Simulation summary

crystal; space group; case; method; unit cell dimension a [angstrom]; c [angstrom]; volumetric mass density [g/cm3]; avg. NN distance rNN [angstrom]; distance from oxygen to the closest atom in its first coordination shell [angstrom]; longest center-to-vertex distance in the O coordination polyhedron [angstrom]
Sr2ZrSnO6; I4/m; +0.75% biaxial strain parallel to (001); DFT-r2SCAN; 5.786; 8.240; 5.793; 2.177; 2.048; 2.097